tetragonal ordered HgS0.5Te0.5 (P-4m2), (001) in-plane biaxial strain of +1% by HSE06+D3(BJ) => theoretical band gap 0.00 eV
orthorhombic RuFe5Pt2 (Cmmm) by DFT-PBE => lattice constant a 7.405 Å, lattice constant b 7.540 Å, lattice constant c 3.754 Å, density 12.21 g/cm³, mean distance to the nearest neighbour 2.625 Å
tetragonal TiWNi2 (P4/mmm) by DFT-PBE => density of states within about 0.2 eV of the Fermi level 0.966 states/eV per atom, mean Fermi velocity 2.906 10⁵ m/s, largest spin moment on one atom 0.000 μB, spin polarisation near the Fermi level 0.98 %
rhombohedral ordered CdSe0.5Te0.5 (R3m), +3% equibiaxial strain in (0001), other strain components zero by PET-OMat-S+D3(BJ) (machine-learned potential) => energy relative to the unstrained cell 16.54 meV/atom, mean in-plane stress, positive in tension 2.609 GPa
trigonal GeTiO4 (P312), (0001) in-plane biaxial strain of -0.5% by DFT-PBEsol => volume 21.2 Å³ per atom
tetragonal Nb2TaCN2 (I4mm) by MS2 => theoretical band gap 0.00 eV
trigonal ordered W0.5Mo0.5SeTe (P3m1), (0001) in-plane biaxial strain of +0.75% by r²SCAN+rVV10 => volume 23.3 Å³ per atom
monoclinic GaAl2B3N6 (Cm) by SevenNet-0+D3(BJ) (machine-learned potential) => energy of formation -0.96 eV per atom